DFT results

r2SCAN shifted to the HSE06 gap predicts that Sr2H3B5O11 (C2) has a refractive index at 589 nm (at 62° from c) of 1.60, a refractive index at 589 nm (along b) of 1.62 and a refractive index at 589 nm (at 24° from a) of 1.65. r2SCAN shifted to the HSE06 gap predicts that O5ReY2 (I4/m) has a refractive index at 589 nm (across c) of 2.47 and a refractive index at 589 nm (along c) of 2.66. r2SCAN+rVV10 shifted to the HSE06 gap gives CuInSe4Si (I-4) a refractive index at 589 nm (across c) of 3.02 and a refractive index at 589 nm (along c) of 2.90. r2SCAN shifted to the HSE06 gap gives AgCsF6In (Imma) a refractive index at 589 nm (along a) of 1.99, a refractive index at 589 nm (along b) of 1.53 and a refractive index at 589 nm (along c) of 1.54. r2SCAN shifted to the HSE06 gap gives PdAuF5 (C2/c) a refractive index at 589 nm (at 4° from a) of 2.17, a refractive index at 589 nm (along b) of 4.39 and a refractive index at 589 nm (nearly perpendicular to the ab plane) of 5.84. r2SCAN shifted to the HSE06 gap predicts that Ca5Cu2Ir2O12 (P1) has a refractive index at 589 nm (at 38° from b) of 2.44, a refractive index at 589 nm (at 34° from a) of 3.01 and a refractive index at 589 nm (at 52° from c) of 3.25. r2SCAN shifted to the HSE06 gap gives Ge2La6S14Ti (P3) a refractive index at 589 nm (across c) of 2.71 and a refractive index at 589 nm (along c) of 2.60. r2SCAN+U shifted to the HSE06 gap gives As2FeO7Zn (P2_1/c) a refractive index at 589 nm (at 47° from c) of 1.85, a refractive index at 589 nm (at 22° from a) of 1.89 and a refractive index at 589 nm (along b) of 1.90.